W2MoS3Se3 (Cm) was studied in PBE+D3(BJ), where its atomic volume equals 18.5 A^3/atom.
Within PBEsol, SbVO4 (P4/nbm) is found to have an atomic volume of 11.6 A^3/atom.